Simulation summary

Formula  Symmetry  Theory  Result
Zn3HgMgSe5  No. 44  DFT-PBEsol  hole effective mass m_h* harmonically averaged over directions 0.246 m_e
RuPd3Ir2Si3  Ima2  HSE12s+SOC  computed band-gap energy 0.00 eV
LiPd3La4  No. 25  DFT-r2SCAN  near-Fermi-level density of states (DOS, window half-width ≈ 0.2 eV) 0.863 states/eV per atom
TaTiScO6  No. 163  TPSS  atomic volume 11.6 Å^3/atom